First-principles data

Compound; Case; Functional; Remark; log10 of the equilibrium fractional coverage by the intact molecule at 250 °C, ignoring reactions
amorphous HfO2 with 6.7 OH per nm²; "HfCl4 adsorbed on a full inhibitor layer of 1,3-dimethylimidazol-2-ylidene (bound by IMe + H* → C5H9N2*; 0.8 per nm²), 1.19 nm² cell, gas at 10 Pa"; transition-state theory on rev-vdW-DF2//r2SCAN+rVV10; "not checked against measurements; one patch of a glass that a learned potential made; with estimated vibrations"; 0.0